Simulation summary

Formula, Functional, Remark, Migration barrier of the Mg_Cu–V_Cu complex in the [1-10] direction [eV], Migration barrier of the Mg_Cu–V_Cu complex in the [33-2] direction [eV]
Mg transport along the Σ11 (113)/[1-10] symmetric tilt grain boundary in face-centred cubic Cu, r2SCAN, this method missed its lab check, 0.94, 1.28